sapphire (Al$_{2}$O$_{3}$), Os substitutional on Al, charge -2, spin 1/2, about C1 symmetry | hybrid DFT (HSE06) (remark: this charge is never the stable one) | net spin on all the Al atoms 0.03 electrons | net spin on all the O atoms 0.27 electrons | net spin on all the Os atoms 0.70 electrons
AlN, defect pair of a S substitutional on N and a Sc substitutional on Al, charge 0, spin 1/2, about Cs symmetry | hybrid DFT (HSE06) | net spin on all the Al atoms 0.23 electrons | net spin on all the N atoms 0.16 electrons | net spin on all the S atoms 0.07 electrons | net spin on all the Sc atoms 0.54 electrons